r2SCAN+rVV10 run on a 6-atom Mg cluster on Si(111), with one H on each top Si atom, lowest heaped or upright form finished: minimum Mg–Mg distance within the cluster = 2.89 angstrom, shortest distance to a surface H atom = 2.16 angstrom, μ_spin(cluster), Hirshfeld = 0.0 μ_B, energy to detach the cluster from the support with its shape held frozen (positive if bound) = 0.91 eV
r2SCAN+rVV10 run on supported Mg_3 cluster on a single layer of WSe₂, most stable isomer not lying flat on the surface (remark: the program warned about an electronic state; the heaped form may be barely stable, or a saddle) finished: minimum Mg–Mg distance within the cluster = 3.04 angstrom, shortest distance to a surface Se atom = 2.82 angstrom, μ_spin(cluster), Hirshfeld = 0.3 μ_B, energy to detach the cluster from the support with its shape held frozen (positive if bound) = 0.67 eV
r2SCAN+rVV10 run on cluster of 2 Mg atoms on graphene, most stable flat-lying geometry finished: minimum Mg–Mg distance within the cluster = 2.98 angstrom, shortest distance to a surface C atom = 2.71 angstrom, μ_spin(cluster), Hirshfeld = 0.8 μ_B, energy to detach the cluster from the support with its shape held frozen (positive if bound) = 0.36 eV